First-principles data

Calculations on the (10-10) surface of CrF3 [R-3c] (4.3 Å film) with PET-OMat-S (machine-learned potential) yield a surface energy of 0.6 J/m2.
With PBEsol, we obtain for the Mg3ZnO4(110) surface [P4/mmm] (10.6 Å slab) a surface energy of 0.9 J/m2.
Calculations on the CdZn2Se3(010) surface [Imm2] (12.5 Å slab) with PBEsol+D3(BJ) yield a surface energy of 0.7 J/m2.
With PBEsol, we obtain for the (100) surface of In2TeS [Pmn21] (8.4 Å film) a surface energy of 0.3 J/m2.
With r2SCAN, we obtain for the AgCu2(10-10) surface [P-3m1] (7.0 Å slab) a surface energy of 1.3 J/m2.
With r²SCAN+D3(BJ), we obtain for the SnSi2CGe2(010) surface [Cm] (7.4 Å slab) (remark: doubtful: it includes the strain energy of another functional's geometry) a surface energy of 0.9 J/m2.
With PBEsol, we obtain for the (110) surface of Fe3MnPtNi [P4mm] (3.6 Å film) a surface energy of 2.7 J/m2.
Calculations on the (10-10) surface of Ga5AlN6 [P31m] (4.8 Å film) with PET-OMAD-S+D3(BJ) (machine-learned potential) yield a surface energy of 2.3 J/m2.